PdAu2F5 [C2/m]
functional: vdW-DF3-opt2
remark: doubtful: it includes the strain energy of another functional's geometry
formation energy: -0.9 eV/atom

cubic NaScRuH₆ (sodium scandium ruthenium hydride) [F4̄3m, No. 216]
functional: WC
formation energy: -0.5 eV/atom

tetragonal UNi₅Si₃ (uranium nickel silicide) [P4/mmm, No. 123]
functional: HSE
remark: doubtful: it includes the strain energy of another functional's geometry
formation energy: -0.6 eV/atom

monoclinic mercurous sulfate (Hg₂SO₄) [P2/c, No. 13]
functional: r²SCAN+D3(BJ)
formation energy: -1.1 eV/atom
experiment: formation enthalpy -743.1 kJ/mol (monoclinic, 298 K)

rhombohedral Pb₄ZnSe₃Te₂ [R3̄m, No. 166]
functional: r²SCAN+rVV10
formation energy: -0.5 eV/atom

trigonal intermetallic CuInNiSn₂ [P3m1, No. 156]
functional: r²SCAN
formation energy: 0.0 eV/atom

BeZn6S7 [R3m]
functional: r²SCAN
formation energy: -1.0 eV/atom

cubic intermetallic Hf₃Al [Pm3̄n, No. 223]
functional: PET-MAD-S 1.6 (machine-learned potential)
formation energy: -0.2 eV/atom

Sc2Al6AsP3 [Amm2]
functional: TM
remark: doubtful: it includes the strain energy of another functional's geometry
formation energy: -0.3 eV/atom

monoclinic ZrTi₂PtSi₄ (zirconium titanium platinum silicide) [Pm, No. 6]
functional: r²SCAN+rVV10
remark: doubtful: it includes the strain energy of another functional's geometry
formation energy: -0.6 eV/atom

Mn2B2Ge [Cmmm]
functional: r²SCAN
remark: doubtful: it includes the strain energy of another functional's geometry
formation energy: 0.0 eV/atom

tetragonal CuScS₂ (copper scandium sulfide) [P4̄m2, No. 115]
functional: vdW-DF2
formation energy: -1.5 eV/atom

orthorhombic In₂GaScN₄ (indium gallium scandium nitride) [Amm2, No. 38]
functional: PET-OMat-S (machine-learned potential)
formation energy: -0.5 eV/atom

tetragonal Ca₂Pd₄AgSb₃ (calcium palladium silver antimonide) [P4̄m2, No. 115]
functional: r²SCAN
formation energy: -0.7 eV/atom

trigonal Ag₂PtF₆ (silver platinum fluoride) [P3̄m1, No. 164]
functional: GGA-PBEsol
formation energy: -1.2 eV/atom

monoclinic Mg₂Pb₂Zn₃S₇ (magnesium lead zinc sulfide) [Cm, No. 8]
functional: MACE-MPA-0 (machine-learned potential)
formation energy: -0.8 eV/atom

orthorhombic Ba₃Ti₂O₇ (barium titanium oxide) [Imm2, No. 44]
functional: r²SCAN
formation energy: -3.4 eV/atom

orthorhombic SrAg₂GeO₄ [I222, No. 23]
functional: GGA-PBEsol
formation energy: -1.5 eV/atom

tetragonal intermetallic TiV₃W₈ [P4̄m2, No. 115]
functional: GGA-PBEsol
formation energy: 0.3 eV/atom

orthorhombic BiAsS [Pnma, No. 62]
functional: r²SCAN
formation energy: -0.2 eV/atom

tetragonal EuMg₂Ge₂ (europium magnesium germanide) [I4/mmm, No. 139]
functional: GGA-PBEsol
formation energy: -0.5 eV/atom

trigonal ScInS₂ (scandium indium sulfide) [P3̄m1, No. 164]
functional: HSE
remark: doubtful: it includes the strain energy of another functional's geometry
formation energy: -1.4 eV/atom

hexagonal intermetallic Ti₂PtAl₃ [P6₃/mmc, No. 194]
functional: PET-OMat-S (machine-learned potential)
formation energy: -0.7 eV/atom

cubic H₈As₂ClF [F4̄3m, No. 216]
functional: GGA-PBEsol
formation energy: -0.2 eV/atom

Hf₂AlC MAX phase
functional: PET-MAD-S 1.6 (machine-learned potential)
formation energy: -0.8 eV/atom

Nb3Mo3Ni2 [P4mm]
functional: GGA-PBEsol
formation energy: 0.0 eV/atom

tetragonal intermetallic Ru₂RhAl₃ [P4/mmm, No. 123]
functional: AM05
formation energy: -0.8 eV/atom

Si3GeC4 [Cm], Cm order with 42% unlike pairs
functional: LDA
remark: doubtful: it includes the strain energy of another functional's geometry
formation energy: -0.1 eV/atom

trigonal NbTi₂SSe₅ [P3m1, No. 156]
functional: rev-vdW-DF2
formation energy: -1.1 eV/atom

tetragonal LaMn₂SiGeC [P4mm, No. 99]
functional: GGA-PBEsol
formation energy: -0.5 eV/atom

monoclinic RbCuAg₂Se₂ (rubidium copper silver selenide) [C2/m, No. 12]
functional: PET-OMat-S (machine-learned potential)
formation energy: -0.5 eV/atom

rhombohedral LiTaO₂ (lithium tantalum oxide) [R3m, No. 160]
functional: RPA@r²SCAN
remark: doubtful: it includes the strain energy of another functional's geometry
formation energy: -2.5 eV/atom